DFT results

PtKO<sub>6</sub>I in P312, No. 149, (11-20)-plane biaxial strain: +1.5% by r²SCAN0 => theoretical band gap 4.83 eV
Al<sub>3</sub>BP<sub>4</sub> in P6<sub>3</sub>mc, No. 186 by HSE06 => theoretical band gap 1.73 eV